Computed values

| crystal | symmetry | method | net moment [μB/atom] |
|---|---|---|---|
| monoclinic Ca3RuO5 | Cc | DFT-r2SCAN | 0.00 |
| triclinic Ag4MnO3S | P1 | r²SCAN+rVV10 | 0.00 |